- monoclinic HfGe<sub>4</sub>Bi<sub>5</sub> [Pm]: r²SCAN+rVV10 energy relative to competing phases 100 meV atom⁻¹, density of states at the Fermi level 0.22 per eV per atom
- hexagonal BiMg<sub>3</sub>As<sub>2</sub>P [P6<sub>3</sub>mc]: r²SCAN+rVV10 energy relative to competing phases 80 meV atom⁻¹, atomization energy per atom 3.03 eV/atom
- tetragonal Al<sub>2</sub>MnLi [P4/mmm]: r2SCAN energy relative to competing phases 51 meV atom⁻¹, density of states at the Fermi level 0.38 per eV per atom
- orthorhombic GaY<sub>2</sub>P<sub>3</sub> [Imm2]: r²SCAN+rVV10 energy relative to competing phases 57 meV atom⁻¹, atomization energy per atom 5.10 eV/atom, density of states at the Fermi level 0.09 per eV per atom
- orthorhombic Cu<sub>3</sub>Co<sub>2</sub>La [Cmmm]: r2SCAN energy relative to competing phases 78 meV atom⁻¹, density of states at the Fermi level 0.47 per eV per atom
- monoclinic CdRu<sub>3</sub>W<sub>3</sub> [Cm]: r2SCAN energy relative to competing phases 60 meV atom⁻¹, atomization energy per atom 6.24 eV/atom, density of states at the Fermi level 0.64 per eV per atom
- tetragonal AlCdMgLiTe<sub>4</sub> [I-4]: r²SCAN+rVV10 energy relative to competing phases 7 meV atom⁻¹
- monoclinic TiGeRuO<sub>6</sub> [Pc]: r2SCAN energy relative to competing phases 10 meV atom⁻¹, atomization energy per atom 5.65 eV/atom
- hexagonal Nb<sub>4</sub>P<sub>3</sub>N [P-6m2]: r²SCAN+rVV10 energy relative to competing phases 92 meV atom⁻¹, atomization energy per atom 6.42 eV/atom, density of states at the Fermi level 0.30 per eV per atom
- tetragonal PdNi<sub>4</sub>Co<sub>4</sub> [I4/mmm]: r2SCAN energy relative to competing phases 50 meV atom⁻¹
- trigonal Ti<sub>6</sub>Sc<sub>5</sub>Mg<sub>7</sub>S<sub>24</sub> [P-3m1]: r2SCAN energy relative to competing phases 37 meV atom⁻¹, density of states at the Fermi level 0.08 per eV per atom
- tetragonal V<sub>4</sub>BeO<sub>9</sub> [P4/n]: r²SCAN+U energy relative to competing phases 94 meV atom⁻¹
- K4Ti5(CN2)10 [C2/m]: r2SCAN energy relative to competing phases 181 meV atom⁻¹, density of states at the Fermi level 0.26 per eV per atom
- Ta2NbO8 [P-1]: r2SCAN energy relative to competing phases 42 meV atom⁻¹
- orthorhombic MnCo<sub>3</sub>O<sub>4</sub> [Pmn2<sub>1</sub>]: r²SCAN+U energy relative to competing phases 12 meV atom⁻¹
- ZnBe2Si3N6 [Cm]: r2SCAN energy relative to competing phases 52 meV atom⁻¹
- NiFe2O4 [Imma]: r²SCAN+U energy relative to competing phases 24 meV atom⁻¹
- trigonal Sc<sub>7</sub>N [P-3m1]: r2SCAN energy relative to competing phases 12 meV atom⁻¹, density of states at the Fermi level 0.67 per eV per atom
- triclinic BiTeS<sub>4</sub> [P1]: r²SCAN+rVV10 energy relative to competing phases 46 meV atom⁻¹
- triclinic WIr<sub>2</sub>Te<sub>6</sub> [P-1]: r²SCAN+rVV10 energy relative to competing phases 29 meV atom⁻¹
- trigonal CuFe<sub>2</sub>Hf<sub>5</sub> [P3m1]: r2SCAN energy relative to competing phases 53 meV atom⁻¹
- rhombohedral Cr<sub>4</sub>NbC<sub>2</sub>N [R-3m]: r2SCAN energy relative to competing phases 116 meV atom⁻¹, density of states at the Fermi level 0.36 per eV per atom
- monoclinic GaScO [P2<sub>1</sub>/c]: r2SCAN energy relative to competing phases 81 meV atom⁻¹, density of states at the Fermi level 0.16 per eV per atom
- monoclinic Ta<sub>7</sub>Si [C2/m]: r2SCAN energy relative to competing phases 21 meV atom⁻¹, density of states at the Fermi level 0.86 per eV per atom